First-principles data

r2SCAN meta-GGA run on CuSn2 (Fm-3m), (110) surface, 11.3 Å film finished: surface energy = 0.54 J/m^2